Calculated properties

formula  space group  system  theory  remark  result
Ba3Cu4P4  P-3m1  As substituting for P (3-fold site), 1 in 12  r2SCAN+SOC  -  density of states within about 0.4 eV of the Fermi energy 0.407 states/eV per atom
tetragonal Pt4La  I4/mmm, tetragonal  -  vdW-DF  -  cell volume per atom 20.5 Å³ per atom
La3Mn2N5  Immm  (100) surface, 7.2 Å film  BEEF-vdW  not the ground state  density of states within about 0.2 eV of the Fermi energy 0.388 states/eV per atom; near-EF spin polarization 22.65 %; max. atomic spin moment ms 2.631 μB
trigonal CdSr2O3  P-3m1, trigonal  -  DFT-LDA  -  computed band-gap energy 2.10 eV